Calculated properties

Task: estimate the transition-state theory on optB88-vdW//r²SCAN+rVV10 (no better than guessing on published processes) result for the initial uptake of MoO2Cl2 with no inhibitor on bare Mo(110) versus amorphous Ta2O5 with 4.7 OH per nm² (precursor at 10 Pa) (remark: r2SCAN+rVV10 missed its lab check on sticking probabilities; first steps on ideal surfaces, not a film's selectivity; one patch of a glass that a learned potential made; the slab has a lower form; this approach missed its lab check on selectivity; uptake on Mo(110) may be too high; uptake on Ta2O5 may be too high).
Answer: log10 of the relative uptake rate on Mo(110) versus Ta₂O₅ at 250 °C 0.0, log10 of the relative uptake rate on Mo(110) versus Ta₂O₅ at 400 °C 0.0 and log10 of the relative uptake rate on Mo(110) versus Ta₂O₅ at 550 °C 0.1